Simulation summary

Task: estimate the PBEsol result for WAl8 [I4/mmm] (ε_biax = +1% in the (001) plane).
Answer: calculated band gap 0.00 eV

Task: estimate the PBEsol result for LuTaS4 [P2/c].
Answer: onset of strong absorption (10 per μm) 1.498 eV, reflectance at 589 nm 40.48 %, refractive index at 589 nm 3.901, extinction coefficient at 589 nm 1.482, refractive index at 193 nm 2.039 and extinction coefficient at 193 nm 2.114

Q: What does AM05 give for SrPtGa6 [P4/mmm]?
A: The calculated band gap is 0.00 eV.

Task: estimate the MS1 result for Na2InNiF8 [P2/m] (remark: doubtful: it includes the strain energy of another functional's geometry).
Answer: energy of formation -2.39 eV per atom

Q: What does PBEsol give for In2GaAl2N5 [I-4m2]?
A: The transverse speed of sound in a polycrystal is 3.795 km/s and the elastic Debye temperature is 543.4 K.

Task: estimate the HSE06 result for Mo3Pt2NiSi3 [P3m1].
Answer: lowest optical phonon at the zone centre (negative if imaginary) 49.95 cm⁻¹

Q: What does HSE06 give for LaSc3O6 [R-3]?
A: The volume is 14.0 Å³ per atom.

Task: estimate the PET-OMat-S (machine-learned potential) result for Sn2Te [Cmcm].
Answer: energy of formation -0.03 eV per atom

Q: What does AM05 give for TiGeO4 [I-4m2]?
A: The volume is 11.2 Å³ per atom.

Q: What does r2SCAN give for VRuNiSi3 [R3m]?
A: The density is 5.746 g/cm³, the mean distance to the nearest neighbour is 2.368 Å, the lattice constant a is 3.860 Å, the lattice constant c is 19.82 Å and the mean distance from the V site to its 10 nearest neighbours is 2.597 Å.

Q: What does r2SCAN+D3(BJ) give for Zn3Bi2S2Cl8 [C2/m]?
A: The hole mass (harmonic mean over directions) is 1.542 m_e.

Q: What does TM give for Y3PtCd2 [P-3m1] (remark: doubtful: it includes the strain energy of another functional's geometry)?
A: The energy of formation is -0.56 eV per atom.

Q: What does HISS give for GeSi2C2Sn [I-4m2] (remark: doubtful)?
A: The calculated band gap is 0.32 eV.

Task: estimate the MGGAC result for PbGeAl2F10 [C2] (remark: doubtful).
Answer: hole mass (harmonic mean over directions) 4.126 m_e

Q: What does PBEsol give for ZnIrF6 [R-3]?
A: The bulk modulus is 34 GPa.

Q: What does r2SCAN give for Cs2UO4 [Cmmm] (uniaxial strain ∥ [100]: +2%)?
A: The volume is 27.2 Å³ per atom.